model SiOCH: methylated a-SiO2, 2.8 Si-CH3 nm⁻², 1.4 OH nm⁻², dicarbonyl(cyclopentadienyl)cobalt adsorbed, 1.45 nm² periodic slab model by transition-state theory on ωB97M-V//r2SCAN+rVV10 (remark: not checked against measurements; one patch of a glass that a learned potential made; the slab may have a lower form) -> activation energy for molecular desorption from the Arrhenius equation at 250 °C 0.69 eV, log10 k_des (k_des in s⁻¹) for desorption of the intact molecule at 150 °C 9.3, log10 k_des (k_des in s⁻¹) for desorption of the intact molecule at 250 °C 10.9, log10 k_des (k_des in s⁻¹) for desorption of the intact molecule at 350 °C 11.9, log10 k_des (k_des in s⁻¹) for desorption of the intact molecule at 450 °C 12.7